[LAK on r²SCAN geometries] amorphous InGaZnO4 (cooled at 270 K/ps), O atom (bonded to 1 In and 3 Zn; 3.61 Å from the defect) at an O vacancy holding two H (charge +2; as one H on metal and a hydroxyl; the missing O was bonded to 2 In and 2 Zn; nearest metals Zn at 1.7 Å, Zn at 1.9 Å, In at 2.9 Å, In at 3.4 Å and Ga at 3.5 Å) (remark: such values missed their lab check; a learned potential made the glass; includes a lasting rearrangement of the glass): quadrupole coupling C_Q of ¹⁷O = -1.52 MHz